With HISS, we obtain for an As dangling bond (backed by one As, one Ga and one In) with O in place of the As near the interface of Al2O3 on As-terminated In0.5Ga0.5As(001) (0.9 Å into the In0.5Ga0.5As from interface 1, the upper As-terminated (001) face of In0.5Ga0.5As against Al2O3) (remark: one site in one model; the same calculation in HSE06 missed its lab check) a transition level above valence band of In0.5Ga0.5As (+1/0) of 0.11 eV.